First-principles data

mBEEF predicts that Sr$_2$Ni$_3$O$_5$ (strontium nickel oxide) in Cmmm has a density of states N(E) averaged over approximately E$_F$ ± 0.2 eV of 0.296 states/eV per atom, a spin polarization near the Fermi level of -39.59 % and a largest on-site spin moment of 0.147 μ_B.